r2SCAN+rVV10 gives the reaction Si2H6(g) → SiH3* + SiH3* (dissociative adsorption; SiH3 goes to the In atom and SiH3 to the Sb atom) at two bonded surface atoms (bare In and bare Sb) on bare InSb(110) surface (periodic surface cell, 1.80 nm²) a Si-In bond length of the newly formed bond in the product of 2.59 angstrom and a Si-Sb bond length of the newly formed bond in the product of 2.55 angstrom.